Simulation summary

crystal & system & functional & remark & initial-state O 1s core-level binding energy shift relative to the O average in the defect-free film [eV] & ΔEB(O 1s, initial state) with respect to the same site in the defect-free cell [eV] \\
\hline
amorphous indium zinc oxide with an atomic In:Zn ratio of 2:1 & O atom (bonded to 2 In and 1 Zn; 2.75 Å from the defect) at interstitial H (charge -1; as H on metal; nearest metals Zn at 1.7 Å, In at 2.1 Å, In at 2.2 Å, In at 3.0 Å and In at 3.0 Å) & r²SCAN & not checked against measurements; a learned potential made the glass; usually not the lowest form at this charge; without the cell's charged background, about 0.2 eV higher per unit of positive charge; with the core hole its sign may differ & -0.30 & -0.13 \\
In-Ga-Zn oxide (amorphous, 3:2:1 metal atomic ratio) & O atom (bonded to 2 Ga and 1 Zn; 2.86 Å from the defect) at interstitial H (charge -1; as H on metal; nearest metals Zn at 1.7 Å, Zn at 1.8 Å, Ga at 3.1 Å, Zn at 3.1 Å and Ga at 3.2 Å) & r²SCAN & not checked against measurements; a learned potential made the glass; usually not the lowest form at this charge; without the cell's charged background, about 0.2 eV higher per unit of positive charge; with the core hole its sign may differ & 0.14 & -0.16 \\
amorphous indium zinc oxide with an atomic In:Zn ratio of 1:2 & O atom (bonded to 1 In and 4 Zn; 3.18 Å from the defect) at an O vacancy (charge +2; the missing O was bonded to 2 In and 2 Zn; nearest metals In at 2.2 Å, Zn at 2.2 Å, In at 2.3 Å, Zn at 2.8 Å and Zn at 3.4 Å) & r²SCAN & not checked against measurements; a learned potential made the glass; without the cell's charged background, about 0.2 eV higher per unit of positive charge; with the core hole its sign may differ & -0.11 & 0.00 \\
In-Ga-Zn oxide (amorphous, 1:4:1 metal atomic ratio) & O atom (bonded to 1 In, 2 Ga and 1 Zn; to 1 In, 1 Ga and 1 Zn without the defect; 3.44 Å from the defect) at an O vacancy holding one H (charge -1; as H on metal; the missing O was bonded to 2 Ga; nearest metals Ga at 1.9 Å, Ga at 2.3 Å, Zn at 2.6 Å, Ga at 2.9 Å and Zn at 3.0 Å) & r²SCAN & not checked against measurements; a learned potential made the glass; metals trap two of the electrons, and in HSE06 such forms are almost never as stable as charge +1; without the cell's charged background, about 0.2 eV higher per unit of positive charge; with the core hole its sign may differ & -0.01 & 0.42 \\
In-Ga-Zn oxide (amorphous, 1:3:6 metal atomic ratio) & O atom (bonded to 1 Ga and 2 Zn; to 1 Ga and 3 Zn without the defect; 1.68 Å from the defect) at interstitial H (charge +1; as a hydroxyl; nearest metals Zn at 2.5 Å, Ga at 2.7 Å, In at 2.8 Å, Zn at 3.0 Å and Zn at 3.1 Å) & r²SCAN & not checked against measurements; a learned potential made the glass; without the cell's charged background, about 0.2 eV higher per unit of positive charge; with the core hole its sign may differ & 0.02 & -0.25 \\
amorphous In-Ga-Zn oxide (In:Ga:Zn = 10:1:1) & O atom (bonded to 4 In; 3.31 Å from the defect) at an O vacancy holding one H (charge +1; as H on metal; the missing O was bonded to 2 Ga and 1 Zn; nearest metals Ga at 1.8 Å, Zn at 1.9 Å, Ga at 2.8 Å, Ga at 3.2 Å and In at 3.5 Å) & r²SCAN & not checked against measurements; a learned potential made the glass; without the cell's charged background, about 0.2 eV higher per unit of positive charge; with the core hole its sign may differ & -0.32 & -0.08 \\
amorphous indium gallium oxide with an atomic In:Ga ratio of 3:1 & O atom (bonded to 2 In and 2 Ga; 3.66 Å from the defect) at interstitial H (charge +1; as a hydroxyl; nearest metals Ga at 2.5 Å, In at 2.6 Å, In at 2.9 Å, In at 3.0 Å and In at 3.1 Å) & r²SCAN & not checked against measurements; a learned potential made the glass; without the cell's charged background, about 0.2 eV higher per unit of positive charge; with the core hole its sign may differ & 1.04 & 0.11 \\
amorphous Ga-Zn oxide (Ga:Zn = 1:2) & O atom (neighbours Ga at 1.96 Å (which has 4 O), Zn at 2.02 Å (4 O), Ga at 2.07 Å (4 O), Zn at 2.10 Å (4 O); 2.48 Å from the defect) at an O vacancy (charge +2; the missing O was bonded to 1 Ga and 3 Zn; nearest metals Ga at 2.1 Å, Zn at 2.3 Å, Zn at 2.4 Å, Zn at 2.5 Å and Zn at 3.2 Å) & r²SCAN & not checked against measurements; a learned potential made the glass; without the cell's charged background, about 0.2 eV higher per unit of positive charge; with the core hole its sign may differ & 1.13 & 1.24 \\
In-Ga-Zn oxide (amorphous, 2:3:1 metal atomic ratio) & O atom (bonded to 1 In and 2 Ga; 2.80 Å from the defect) at an O vacancy with one H 2.6 Å away (charge -1; as H on metal; the missing O was bonded to 3 In; the metals nearest to the vacant site are In at 1.5 Å, In at 2.0 Å, In at 2.3 Å, Ga at 3.1 Å and Zn at 3.2 Å) & r²SCAN & not checked against measurements; a learned potential made the glass; metals trap two of the electrons, and in HSE06 such forms are almost never as stable as charge +1; without the cell's charged background, about 0.2 eV higher per unit of positive charge; with the core hole its sign may differ & -0.08 & 0.06 \\
amorphous In-Zn oxide (In:Zn = 5:1) & O atom (bonded to 3 In and 1 Zn; 3.01 Å from the defect) at an O vacancy holding two H (charge 0; as two H on metals; the missing O was bonded to 2 In and 1 Zn; nearest metals Zn at 2.0 Å, In at 2.2 Å, In at 2.5 Å, Zn at 2.7 Å and In at 3.5 Å) & r²SCAN & not checked against measurements; a learned potential made the glass; includes a lasting rearrangement of the glass; with the core hole its sign may differ & -0.11 & 0.36 \\
amorphous In-Ga-Zn oxide (In:Ga:Zn = 2:1:2) & O atom (bonded to 3 In and 1 Zn; 3.31 Å from the defect) at an O vacancy (charge +2; the missing O was bonded to 3 In; nearest metals In at 2.3 Å, In at 2.4 Å, In at 2.5 Å, Zn at 3.2 Å and In at 3.4 Å) & r²SCAN & not checked against measurements; a learned potential made the glass; includes a lasting rearrangement of the glass; without the cell's charged background, about 0.2 eV higher per unit of positive charge; with the core hole its sign may differ & 0.48 & 0.44 \\
amorphous indium gallium oxide with an atomic In:Ga ratio of 1:2 & O atom (bonded to 1 In and 2 Ga; 2.75 Å from the defect) at an O vacancy holding one H (charge -1; as H on metal; the missing O was bonded to 2 Ga; nearest metals Ga at 1.4 Å, Ga at 1.7 Å, Ga at 2.6 Å, In at 2.9 Å and In at 3.5 Å) & r²SCAN & not checked against measurements; a learned potential made the glass; metals trap two of the electrons, and in HSE06 such forms are almost never as stable as charge +1; without the cell's charged background, about 0.2 eV higher per unit of positive charge; with the core hole its sign may differ & 0.14 & 0.08 \\
amorphous indium gallium oxide with an atomic In:Ga ratio of 2:1 & O atom (bonded to 2 In and 1 Ga; 3.06 Å from the defect) at an O vacancy (charge 0; the missing O was bonded to 2 In and 1 Ga; nearest metals In at 1.6 Å, Ga at 1.7 Å, In at 2.6 Å, In at 3.3 Å and In at 3.6 Å) & r²SCAN & not checked against measurements; a learned potential made the glass; with the core hole its sign may differ & -0.12 & -0.10 \\
amorphous Ga-Zn oxide (Ga:Zn = 2:1) & O atom (bonded to 2 Ga and 1 Zn; 3.73 Å from the defect) at an O vacancy (charge +2; the missing O was bonded to 3 Ga; nearest metals Ga at 2.5 Å, Ga at 3.3 Å, Zn at 3.3 Å, Zn at 3.4 Å and Ga at 3.5 Å) & r²SCAN & not checked against measurements; a learned potential made the glass; includes a lasting rearrangement of the glass; without the cell's charged background, about 0.2 eV higher per unit of positive charge; with the core hole its sign may differ & 0.32 & 0.17 \\
In-Ga-Zn oxide (amorphous, 1:2:1 metal atomic ratio) & O atom (bonded to 2 In and 2 Ga; 2.98 Å from the defect) at an O vacancy holding one H (charge -1; as H on metal; the missing O was bonded to 1 In, 1 Ga and 1 Zn; nearest metals Zn at 1.7 Å, Ga at 1.9 Å, In at 2.6 Å, Ga at 3.0 Å and Ga at 3.4 Å) & r²SCAN & not checked against measurements; a learned potential made the glass; it may ionize in a larger cell; metals trap two of the electrons, and in HSE06 such forms are almost never as stable as charge +1; without the cell's charged background, about 0.2 eV higher per unit of positive charge; with the core hole its sign may differ & 0.10 & -0.10 \\
amorphous InGaZnO4 of low density (5.53 g/cm³) & O atom (bonded to 1 In, 1 Ga and 2 Zn; 3.93 Å from the defect) at interstitial H (charge +1; as a hydroxyl; nearest metals In at 2.5 Å, In at 2.6 Å, Ga at 2.9 Å, In at 3.2 Å and In at 3.5 Å) & r²SCAN & not checked against measurements; a learned potential made the glass; without the cell's charged background, about 0.2 eV higher per unit of positive charge; with the core hole its sign may differ & -0.15 & -0.07 \\
amorphous indium gallium oxide with an atomic In:Ga ratio of 1:1 & O atom (bonded to 1 In and 2 Ga; 2.62 Å from the defect) at interstitial H (charge +1; as a hydroxyl; nearest metals Ga at 2.4 Å, Ga at 2.5 Å, In at 2.6 Å, In at 2.6 Å and In at 2.7 Å) & r²SCAN & not checked against measurements; a learned potential made the glass; without the cell's charged background, about 0.2 eV higher per unit of positive charge; with the core hole its sign may differ & 0.13 & 0.02 \\
amorphous gallium zinc oxide with an atomic Ga:Zn ratio of 5:1 & O atom (bonded to 3 Ga; 2.70 Å from the defect) at interstitial H (charge -1; as a hydroxyl; nearest metals Ga at 2.3 Å, Ga at 2.4 Å, Ga at 2.6 Å, Zn at 2.7 Å and Ga at 3.1 Å) & r²SCAN & not checked against measurements; a learned potential made the glass; metals trap two of the electrons; without the cell's charged background, about 0.2 eV higher per unit of positive charge; with the core hole its sign may differ & 0.47 & -0.19 \\
amorphous indium zinc oxide with an atomic In:Zn ratio of 1:5 & O atom (bonded to 2 In and 2 Zn; 3.18 Å from the defect) at interstitial H (charge +1; as a hydroxyl; nearest metals Zn at 2.2 Å, Zn at 2.4 Å, Zn at 2.5 Å, Zn at 2.6 Å and Zn at 3.0 Å) & r²SCAN & not checked against measurements; a learned potential made the glass; includes a lasting rearrangement of the glass; without the cell's charged background, about 0.2 eV higher per unit of positive charge; with the core hole its sign may differ & -0.15 & 0.21 \\
amorphous In-Ga-Zn oxide (In:Ga:Zn = 5:1:3) & O atom (bonded to 1 In and 3 Zn; to 2 In and 2 Zn without the defect; 2.72 Å from the defect) at interstitial H (charge -1; as H on metal; nearest metals In at 1.8 Å, In at 1.9 Å, Zn at 2.8 Å, Ga at 2.9 Å and Zn at 3.2 Å) & r²SCAN & not checked against measurements; a learned potential made the glass; usually not the lowest form at this charge; without the cell's charged background, about 0.2 eV higher per unit of positive charge; with the core hole its sign may differ & -0.14 & 0.17 \\
amorphous gallium zinc oxide with an atomic Ga:Zn ratio of 1:1 & O atom (bonded to 2 Ga and 1 Zn; 3.13 Å from the defect) at interstitial H (charge +1; as a hydroxyl; nearest metals Ga at 2.4 Å, Zn at 2.6 Å, Ga at 2.7 Å, Zn at 2.9 Å and Ga at 3.1 Å) & r²SCAN & not checked against measurements; a learned potential made the glass; without the cell's charged background, about 0.2 eV higher per unit of positive charge; with the core hole its sign may differ & 0.05 & 0.07 \\
amorphous Ga2O3 & O atom (bonded to 3 Ga; 2.92 Å from the defect) at an O vacancy holding one H (charge -1; as H on metal; the missing O was bonded to 3 Ga; nearest metals Ga at 1.6 Å, Ga at 1.9 Å, Ga at 2.1 Å, Ga at 3.2 Å and Ga at 3.4 Å) & r²SCAN & not checked against measurements; a learned potential made the glass; metals trap two of the electrons; without the cell's charged background, about 0.2 eV higher per unit of positive charge; with the core hole its sign may differ & -0.04 & -0.15 \\
amorphous indium gallium oxide with an atomic In:Ga ratio of 1:5 & O atom (bonded to 1 In and 2 Ga; 3.00 Å from the defect) at interstitial H (charge +1; as a hydroxyl; nearest metals Ga at 2.5 Å, Ga at 2.6 Å, In at 2.8 Å, Ga at 2.8 Å and Ga at 2.8 Å) & r²SCAN & not checked against measurements; a learned potential made the glass; includes a lasting rearrangement of the glass; without the cell's charged background, about 0.2 eV higher per unit of positive charge; with the core hole its sign may differ & 0.20 & -0.07 \\
amorphous gallium zinc oxide with an atomic Ga:Zn ratio of 1:5 & O atom (bonded to 4 Zn; 3.77 Å from the defect) at an O vacancy (charge +2; the missing O was bonded to 4 Zn; nearest metals Zn at 2.0 Å, Zn at 2.2 Å, Zn at 2.6 Å, Zn at 2.9 Å and Zn at 3.3 Å) & r²SCAN & not checked against measurements; a learned potential made the glass; without the cell's charged background, about 0.2 eV higher per unit of positive charge; with the core hole its sign may differ & 0.10 & 0.19 \\
In-Ga-Zn oxide (amorphous, 2:1:3 metal atomic ratio) & O atom (bonded to 1 In and 2 Zn; 3.73 Å from the defect) at interstitial H (charge -1; as a hydroxyl; nearest metals Zn at 2.4 Å, Zn at 2.5 Å, Ga at 2.5 Å, In at 2.8 Å and Ga at 3.0 Å) & r²SCAN & not checked against measurements; a learned potential made the glass; metals trap two of the electrons, and in HSE06 such forms are almost never as stable as charge +1; includes a lasting rearrangement of the glass; without the cell's charged background, about 0.2 eV higher per unit of positive charge; with the core hole its sign may differ & -0.38 & -0.10 \\
In-Ga-Zn oxide (amorphous, 3:1:1 metal atomic ratio) & O atom (bonded to 3 In and 1 Zn; 2.91 Å from the defect) at interstitial H (charge +1; as a hydroxyl; nearest metals Zn at 2.4 Å, Zn at 2.4 Å, In at 2.7 Å, In at 2.9 Å and Ga at 3.0 Å) & r²SCAN & not checked against measurements; a learned potential made the glass; without the cell's charged background, about 0.2 eV higher per unit of positive charge; with the core hole its sign may differ & -0.02 & -0.06 \\
amorphous In-Ga-Zn oxide (In:Ga:Zn = 4:1:1) & O atom (bonded to 3 In and 1 Zn; 2.59 Å from the defect) at interstitial H (charge -1; as H on metal; nearest metals In at 1.9 Å, In at 2.0 Å, In at 2.7 Å, In at 2.9 Å and In at 3.5 Å) & r²SCAN & not checked against measurements; a learned potential made the glass; usually not the lowest form at this charge; without the cell's charged background, about 0.2 eV higher per unit of positive charge; with the core hole its sign may differ & -0.13 & -0.07 \\
amorphous indium zinc oxide with an atomic In:Zn ratio of 1:1 & O atom (bonded to 3 In and 2 Zn; 3.33 Å from the defect) at an O vacancy holding two H (charge 0; as two H on metals; the missing O was bonded to 3 In; nearest metals In at 1.9 Å, In at 2.3 Å, In at 2.4 Å, Zn at 3.2 Å and Zn at 3.3 Å) & r²SCAN & not checked against measurements; a learned potential made the glass; includes a lasting rearrangement of the glass; with the core hole its sign may differ & -0.05 & 0.09 \\
In-Ga-Zn oxide (amorphous, 3:1:2 metal atomic ratio) & O atom (bonded to 2 In and 2 Ga; to 2 In and 1 Ga without the defect; 2.42 Å from the defect) at an O vacancy with one H 2.0 Å away (charge -1; as H on metal; the missing O was bonded to 3 In; the metals nearest to the vacant site are In at 1.7 Å, In at 1.7 Å, In at 2.2 Å, Ga at 3.6 Å and Ga at 3.6 Å) & r²SCAN & not checked against measurements; a learned potential made the glass; metals trap two of the electrons, and in HSE06 such forms are almost never as stable as charge +1; without the cell's charged background, about 0.2 eV higher per unit of positive charge; with the core hole its sign may differ & -0.09 & -0.14 \\